DFT results

Calculations on rhombohedral Cs2Cu3HfF12 (space group R-3m) with DFT-HSE06 yield a computed band gap Eg of 4.72 eV.
With DFT-r2SCAN, we obtain for monoclinic Ag5Al6 (space group C2/m) a cell volume per atom of 16.4 Å³/atom.
Calculations on tetragonal LaNiPdGe2 (space group I-4m2) with DFT-r2SCAN yield a cell volume per atom of 18.5 Å³/atom.
With DFT-r2SCAN, we obtain for tetragonal Mg4NiZn3 (space group P4/mmm) a volume-specific absorption cross-section σ_abs/V of a small sphere in H₂O (400–700 nm) of 9.9 μm²/μm³ and a volume-specific absorption cross-section σ_abs/V of a small sphere in H₂O (700–1350 nm) of 1.9 μm²/μm³.
With DFT-r2SCAN, we obtain for tetragonal Gd2Au5Al10Si2 (space group I4/mmm) a shear modulus μ of 49.2 GPa, a Young's modulus (Y) of 129 GPa, a Poisson ratio of 0.31, a density ρ of 7.68 g/cc, a hydrostatic bulk modulus of 113 GPa and an AU of 0.19.
With DFT-r2SCAN, we obtain for tetragonal Ni15SnSb4 (space group P4/mmm) a computed E_gap with SO coupling of 0.00 eV.
With DFT-r2SCAN, we obtain for hexagonal AcAgHg (space group P-6m2) an actinium electric field gradient (Vzz) of 13.4 ×10²¹ V/m², an Ac quadrupolar asymmetry parameter ηQ of 0.00, a silver electric field gradient (Vzz) of 15.5 ×10²¹ V/m² and an Ag quadrupolar asymmetry parameter ηQ of 0.00.
With DFT-r2SCAN, we obtain for orthorhombic Li8As2Po (space group Immm) an electron m* (∥ b) of 0.30 m0, a conduction-band effective mass along a of 0.41 m0 and a c-axis electron effective mass of 0.49 m0.
Calculations on orthorhombic SbSe (space group Imm2) with r2SCAN+rVV10 (remark: metallic, and in good metals electrons carry most of the heat) yield a B/G ratio of 2.13, a speed of sound (longitudinal) of 2.79 km s⁻¹, a sound velocity vT (shear mode) of 1.50 km s⁻¹, an average sound velocity of 1.68 km s⁻¹, a TD of 162 K and a minimum lattice contribution to the thermal conductivity of 0.34 W/m·K.
With DFT-r2SCAN, we obtain for Mg2Pd3Au2 (space group C2/m) a free-carrier plasma energy without interband screening of 5.96 eV, an unscreened plasma energy (minimum over polarisation directions) of 5.43 eV, a −ε′/ε″ (633 nm) of 0.44, a solar-weighted absorptance of an optically thick sample of 33 %, a T_vis of a 10 nm film of 33 % and a spectral width of the indefinite-permittivity range of 0.00 eV.
Calculations on tetragonal Ti2FeAl2 (space group I41/amd) with DFT-r2SCAN yield an average local spin moment of iron inside atom-centered spheres of 0.57 μ_B.
Calculations on Sc2VGaC (space group P4/mmm) with DFT-r2SCAN yield a magnitude of CQ(V) of 19.2 MHz, a highest NQR transition frequency for V of 4.12 MHz, a gallium electric field gradient (Vzz) of -2.71 ×10²¹ V/m², a Ga quadrupolar asymmetry parameter ηQ of 0.00, a magnitude of CQ(Ga) of 11.2 MHz and a highest NQR transition frequency for Ga of 5.60 MHz.